DFT results

[r²SCAN+rVV10] slab of Ge(111) whose top-layer atoms are each capped with one H, etch step (*Ge)GeBr3 + H2O(g) → *GeH + GeBr3(OH)(g) (H2O breaking the last Ge-Ge back bond), lateral cell size: 1.25 nm²: ΔE_ZPE, adsorbed reactant to TS = -0.05 eV, ZPE correction to the transition-state energy relative to the separated reactants = -0.01 eV, ΔZPE_ads (before reaction) = 0.04 eV, zero-point vibrational energy (ZPVE) correction to the reaction energy, with reactants and products at infinite separation = -0.03 eV